First-principles data

crystal & symmetry & case & method & ΔH$_{f}$ [eV/atom] \\
\hline
Bi$_{2}$Sb$_{2}$TeSe$_{5}$ & - & two-dimensional crystal & PBE & -0.3 \\
yttrium bismuth antimonide Y$_{4}$BiSb$_{3}$ & Pm-3m & - & MACE-MPA-0 (machine-learned potential) & -1.1 \\